DFT results

Crystal  Method  Remark  Migration energy of the substitutional ruthenium–rhodium vacancy complex along [33-2] [eV]
Ru transport along the Σ11 (113)/[1-10] symmetric tilt grain boundary in face-centred cubic Rh  r²SCAN  this method missed its lab check; not relaxed in its magnetic state  1.97